Calculated properties

ε1-Cu3Ge (space group Pmmn), +2.4% uniaxial strain along [010], other dimensions held; r²SCAN; density of states within about 0.2 eV of the Fermi energy 0.265 states/eV per atom; E(ε) − E(0) 3.540 meV atom⁻¹; tension-positive uniaxial stress 4.237 GPa
TaMo2B2 (space group #127); WC; density of states within about 0.2 eV of the Fermi energy 0.491 states/eV per atom